Computed values

tetragonal (P4mm) BaTiO3(001) sandwiched between RuO2-terminated SrRuO3(001) electrodes under short-circuit conditions, 17 cation planes thick, ending in BaO, cubic perovskite SrRuO3 strained to fit the film, abrupt single-domain model, with Pb in place of all the outermost cations at its top interface, polarized away from the top interface
functional: spin-polarized r²SCAN+rVV10 on geometries relaxed without spin
remark: the same calculation in HSE06 missed its lab check; a band edge is near the Fermi level in r2SCAN+rVV10, so carriers may spill into the film
n-type Schottky barrier with polarisation pointing away from the interface: 0.84 eV
electron injection barrier at the electrode to which the polarization points: 0.18 eV
hole injection barrier at the electrode from which the polarization points away: 1.37 eV
depth of the valence-band maximum below the electrode Fermi level (P toward the interface): 2.03 eV

tetragonal (P4mm) PbTiO3(001) sandwiched between SrO-terminated SrRuO3(001) electrodes under short-circuit conditions, abrupt interfaces, cubic perovskite SrRuO3 strained to match a single-domain, TiO2-terminated film of 17 cation planes, biaxial film strain -1%
functional: spin-polarized r²SCAN+rVV10 on geometries relaxed without spin
remark: the same calculation in HSE06 missed its lab check; sensitive to spin; carriers spilled into the film in r2SCAN+rVV10, so barriers and fields reflect a pinned band edge, not the interface
n-type Schottky barrier with polarisation pointing away from the interface: 1.30 eV
electron injection barrier at the electrode to which the polarization points: -0.22 eV
hole injection barrier at the electrode from which the polarization points away: 0.62 eV
depth of the valence-band maximum below the electrode Fermi level (P toward the interface): 2.14 eV

wurtzite-phase AlN(0001) layer between two copper (111) contacts held at the same potential, single-domain film of 8 cation layers, abrupt interfaces, fcc-Cu coherently strained to the film
functional: LDA on r²SCAN+rVV10 geometries
remark: the same calculation in HSE06 missed its lab check
n-type Schottky barrier with polarisation pointing away from the interface: 2.81 eV
electron injection barrier at the electrode to which the polarization points: 2.40 eV
hole injection barrier at the electrode from which the polarization points away: 1.50 eV
depth of the valence-band maximum below the electrode Fermi level (P toward the interface): 1.91 eV

a shorted capacitor of wurtzite Al0.75Sc0.25N (0001) between Si-ended CoSi2(111) electrodes, 8 cation planes thick, ordered alloy with zigzag chains of the rarer cation, fluorite-type CoSi2 strained to fit the film, abrupt single-domain model
functional: PBEsol on r²SCAN+rVV10 geometries
remark: the same calculation in HSE06 missed its lab check; an electrode reconstructed
n-type Schottky barrier with polarisation pointing away from the interface: 1.16 eV
electron injection barrier at the electrode to which the polarization points: 1.58 eV
hole injection barrier at the electrode from which the polarization points away: 2.44 eV
depth of the valence-band maximum below the electrode Fermi level (P toward the interface): 2.02 eV

polar tetragonal (P4mm) KNbO3(001) slab between the (001) faces of two short-circuited palladium electrodes, 17 cation planes thick, ending in NbO2, fcc Pd strained to fit the film, abrupt single-domain model
functional: LDA on r²SCAN+rVV10 geometries
remark: the same calculation in HSE06 missed its lab check; sensitive to the k-mesh; carriers spilled into the film in r2SCAN+rVV10, so barriers and fields reflect a pinned band edge, not the interface
n-type Schottky barrier with polarisation pointing away from the interface: -0.12 eV
electron injection barrier at the electrode to which the polarization points: -0.45 eV
hole injection barrier at the electrode from which the polarization points away: 1.64 eV
depth of the valence-band maximum below the electrode Fermi level (P toward the interface): 1.97 eV

a shorted capacitor of wurtzite AlN (0001) between RhAl(110) electrodes, 8 cation planes thick, CsCl-type RhAl strained to fit the film, abrupt single-domain model
functional: TASK on r²SCAN+rVV10 geometries
remark: the same calculation in HSE06 missed its lab check; the electrode is strained by up to 6.4%; sensitive to the k-mesh
n-type Schottky barrier with polarisation pointing away from the interface: 3.94 eV
electron injection barrier at the electrode to which the polarization points: 3.80 eV
hole injection barrier at the electrode from which the polarization points away: 2.06 eV
depth of the valence-band maximum below the electrode Fermi level (P toward the interface): 2.20 eV

orthorhombic (Pca2_1) Hf0.5Zr0.5O2(111) ferroelectric capacitor with Ru(0001) electrodes at zero bias, 6 cation planes thick, ordered alloy, hcp Ru strained to fit the film, abrupt single-domain model, polarization counted from cubic fluorite, with 1/2 O added and 1/2 H added for each outermost cation at its top interface, polarized away from the top interface
functional: RPBE on r²SCAN+rVV10 geometries
remark: the same calculation in HSE06 missed its lab check
n-type Schottky barrier with polarisation pointing away from the interface: 2.08 eV
electron injection barrier at the electrode to which the polarization points: 1.86 eV
hole injection barrier at the electrode from which the polarization points away: 2.05 eV
depth of the valence-band maximum below the electrode Fermi level (P toward the interface): 2.27 eV

a shorted capacitor of tetragonal (P4mm) PbTiO3 (001) between Ru-ended RuAl(001) electrodes, 17 cation planes thick, ending in PbO, CsCl-type RuAl strained to fit the film, abrupt single-domain model
functional: TASK on r²SCAN+rVV10 geometries
remark: the same calculation in HSE06 missed its lab check; the electrode is strained by up to 8.0%
n-type Schottky barrier with polarisation pointing away from the interface: 0.51 eV
electron injection barrier at the electrode to which the polarization points: 0.69 eV
hole injection barrier at the electrode from which the polarization points away: 2.06 eV
depth of the valence-band maximum below the electrode Fermi level (P toward the interface): 1.87 eV